Calculated properties

Calculations on Re replacing W in O3 W1 (P21/c, no. 14) with DD-RSH-CAM (remark: not converged with the cell's size; a lower state may be missing) yield a zero-phonon line for hole capture in charge state 0 of 2.88 eV, a relaxation energy E_rel (hole capture, initial charge 0) of 1.01 eV, a mean phonon energy Eph for capture of a hole by the 0 charge state of 100 meV, a lower bound on the HR factor for hole capture at charge 0 of 10.2, a ΔEb (classical, nonradiative hole capture, q = 0) of 0.86 eV and an emission maximum assuming radiative hole capture by a center of charge 0 of 1.86 eV.

Calculations on the TiF4/Si2H6 thermal ALD process for TiSi2 on Si-terminated C49 TiSi2(021) (a < c < b setting) (doses: 10 Pa for 2 s then 100 Pa for 10 s, with 5 s purges) with a mean-field microkinetic model on optB88-vdW//rev-vdW-DF2 (worse than guessing on published processes) (remark: this model missed its lab check; some by-products' volatility is assumed; a dose's limit may be the assumed depth at some temperatures) yield an onset temperature of the ALD window in a scan from 50 to 400 °C of 150 °C and an atomic layer deposition window, upper temperature (scanned 50–400 °C) of 400 °C.

With r2SCAN+rVV10, we obtain for the etch step *Hf + *OH + HCl(g) → *Hf-Cl + H2O(g) (HCl turning OH into H2O) on amorphous HfO2 (6.7 OH/nm²) (1.19 nm² slab cell) (remark: one patch of a glass that a learned potential made; the saddle covers only a later part of the step) a r(Hf-Cl) at the TS, bond formed of 3.44 Å, a r(O-H) at the TS, bond formed of 1.09 Å, a r(Cl-H) at the TS, bond broken of 1.72 Å, an O-Hf distance at the transition state, a bond that the reaction breaks, shorter of two of 2.34 Å, an O-Hf distance at the transition state, a bond that the reaction breaks, longer of two of 2.36 Å and a ν_imag of the transition state (lower bound) of 44 cm-1.

With HSE06 on r2SCAN geometries, we obtain for a Ga atom (bonded to 4 O; 3.93 Å from the defect) at an O vacancy (charge +2; the missing O was bonded to 3 In and 1 Ga; nearest metals Ga at 1.8 Å, In at 2.1 Å, In at 2.1 Å, In at 2.6 Å and Ga at 3.8 Å) in amorphous In-Ga oxide (In:Ga = 2:1) (remark: such values missed their lab check; a learned potential made the glass; includes a lasting rearrangement of the glass) a gallium-71 quadrupolar coupling C_Q of 27.7 MHz.

With LAK on r2SCAN geometries, we obtain for an O atom (bonded to 2 In and 1 Ga; 2.96 Å from the defect) at an O vacancy with one H 2.5 Å away (charge -1; as H on metal; the missing O was bonded to 2 In, 1 Ga and 1 Zn; the metals nearest to the vacant site are In at 1.6 Å, Ga at 1.7 Å, Zn at 2.3 Å, In at 2.6 Å and In at 3.5 Å) in In-Ga-Zn oxide (amorphous, 2:3:1 metal atomic ratio) (remark: such values missed their lab check; a learned potential made the glass; metals trap two of the electrons, and in HSE06 such forms are almost never as stable as charge +1) an oxygen-17 quadrupolar coupling C_Q of 4.60 MHz.

With TASK on r2SCAN geometries, we obtain for R3m-phase InGaZnO4 doped on the Zn site at B/(B + Zn) = 25 at.% (3.1×10²¹ B atoms/cm³) (crystalline, Ga and Zn in distinct layers, ordered neutral dopants, lattice constants fixed at pristine r2SCAN values, dopant site symmetry m, SOC neglected) (remark: the same calculation in HSE06 missed its lab check; the host is distorted throughout the cell; another form is close in energy, and other methods may prefer it) a Burstein–Moss shift of the undoped host at the same electron concentration in the rigid-band approximation of 1.906 eV, a m*_opt (undoped host, rigid bands, same electron concentration) of 0.655 m_0 and an unscreened plasma energy Ep for an equal density of conduction electrons in the frozen band structure of the undoped crystal of 2.54 eV.

With HSE06 on r2SCAN geometries, we obtain for a Zn atom (bonded to 4 O; 3.42 Å from the defect) at an O vacancy (charge +2; the missing O was bonded to 1 Ga and 3 Zn; nearest metals Zn at 2.2 Å, Zn at 2.3 Å, Zn at 2.3 Å, Ga at 2.7 Å and Zn at 3.2 Å) in In-Ga-Zn oxide (amorphous, 1:1:2 metal atomic ratio) (remark: such values missed their lab check; a learned potential made the glass) a C_Q(⁶⁷Zn) of 22.1 MHz.

With PBEsol on HSE06 geometries, we obtain for Zr replacing Al neighboring C replacing N in wurtzite AlN (P63mc, no. 186) (charge -1, spin 1/2, about Cs symmetry, nucleus: N with 4 Al at 1.89 to 1.91 Å, 3.52 Å from the atom with the most spin) an e²Qq/h (¹⁴N) of -0.15 MHz and a net spin within the atom's Voronoi cell of 0.019 electrons.

Calculations on a Ti atom (bonded to 1 O at 2.02 Å and 4 N at 2.04 to 2.17 Å; 2.2 Å from the defect's centre; in the electrode's outer plane against the amorphous HfO2) at an N vacancy (in the electrode's outer plane against the amorphous HfO2) in a stack of a-HfO2/a-SiO2 capacitor with TiN(001) top and bottom electrodes and an extra 1.7 O atoms per nm² with LAK ΔSCF on r2SCAN geometries (remark: atoms' shifts narrowly missed their lab check; one small model of the interface; the stack has a lower, rebuilt form) yield a XPS binding-energy shift of Ti 2p from the same atom's defect-free value of -0.29 eV.

With DFT-r2SCAN, we obtain for a Zn atom (bonded to 4 O; 3.71 Å from the defect) at an O vacancy holding one H (charge -1; as H on metal; the missing O was bonded to 3 Ga; nearest metals Ga at 1.2 Å, Ga at 1.8 Å, Ga at 2.8 Å, Ga at 2.9 Å and Zn at 3.5 Å) in amorphous ternary oxide containing gallium and zinc in a mole ratio of 2 to 1 (remark: not checked against measurements; a learned potential made the glass; metals trap two of the electrons; without the cell's charged background, about 0.2 eV higher per unit of positive charge; with the core hole its sign may differ) an initial-state Zn 1s core-level shift (CLS) from the mean Zn binding energy in the defect-free film of -0.34 eV and an initial-state chemical shift of the Zn 1s XPS binding energy from the same atom's defect-free value of -0.07 eV.

Calculations on Bi replacing Ge in argutite (GeO2) with DD-RSH-CAM (remark: this method missed its lab check) yield a max. stable charge state q of 1 e and a lowest stable charge state of -1 e.

With TASK on r2SCAN geometries, we obtain for α-Ga2O3:Al (R-3c) with Al_Ga on 6.25% of Ga sites, 2.6×10²¹ cm⁻³ (without spin-orbit coupling, periodic arrangement of neutral dopant atoms, undoped bulk r2SCAN cell dimensions) (remark: not checked against measurements) a dopant scattering strength for electrons 1.91 eV from the band edge at scattering vector 0.86 Å⁻¹, as rms matrix element times cell volume of 30 eV Å³.

Calculations on 2H-WSe2 (P63/mmc) with Te on 1% of the Se sites (3.2×10²⁰ cm⁻³) (bulk layered crystal, periodic array of neutral dopants, at the undoped r2SCAN+rVV10 lattice, no spin-orbit coupling) with r2SCAN on r2SCAN+rVV10 geometries (remark: not checked against measurements) yield an energy of the conduction valley at 0.25 of the way from K to H relative to the band edge in the undoped host of 0.255 eV, a shift on doping of the conduction valley located 0.25 of the way from K to H relative to the conduction band minimum of 0.006 eV, a depth of the valence valley at K below the valence band edge in the undoped host of 0.225 eV and a doped-minus-undoped depth of the valence valley at K below the valence band edge of -0.005 eV.

Calculations on (100) cleavage through a layer of interstitial H in Cu (Fm-3m, no. 225) (3.92 H atoms/nm² (1 per 4 primitive surface cells), charge-neutral supercell, cleaved between atomic layers 1.79 Å apart, H on the relaxed cleavage surface) with DFT-r2SCAN yield a work function φ (of the face with H) of 4.56 eV.

Calculations on inward N transport at the spin-polarized, ferromagnetic Ni(111) surface (weakest-bound N_ads of 2 per cell (4.2 atoms nm⁻²), starting in the first 2.15 Å below the surface and ending 2.15–4.3 Å below it, both at minimum-energy sites, coadsorbates staying on the surface) with BEEF-vdW on rescaled rev-vdW-DF2 geometries (remark: not checked against measurements; not the effective barrier, as the route passes a lower minimum that would trap the atom) yield an ETS − EIS without zero-point energy of 1.81 eV.

Calculations on a C interstitial neighboring a C interstitial in 4H-SiC (net spin moment: 0 μB for charge +2, 1 μB for charge +1) with DFT-r2SCAN (remark: such energies were too low in their lab check) yield a vertical transition energy for radiative electron capture, initial charge state +2 of 2.06 eV and a vertical optical ionization energy, hole to the valence band, initial charge state +2 of 0.55 eV.